Calculated properties

[PET-OMAD-S (machine-learned potential)] In2SbAsS6Se2 (P1): arithmetic mean of the Voigt and Reuss shear moduli = 8.81 GPa, isotropic Young's modulus in the Voigt–Reuss–Hill (VRH) scheme = 22.06 GPa, highest phonon frequency at q = 0 for the cell used in the calculation = 390.6 1/cm, excess enthalpy over a mechanical mixture of P1 InAsS3Se and P1 InSbS3Se = 2.127 meV atom⁻¹, Poisson's ratio from the Hill-averaged bulk and shear moduli = 0.252, polycrystalline longitudinal sound velocity = 2.583 km/s
[r2SCAN+D3(BJ)-ATM] (1 0 0) AgSSb surface (Pnma, No. 62), film 12.3 angstroms in thickness: CBM depth below vacuum = 4.36 eV